HfO2 in the monoclinic P21/c phase, polar-phase (001) in-plane lattice, ε_∥ = 0%, this phase in its lowest-energy epitaxial orientation; r2SCAN+rVV10 (remark: not checked against measurements); energy relative to the polar o-phase (Pca2_1) film: -38.9 meV per formula unit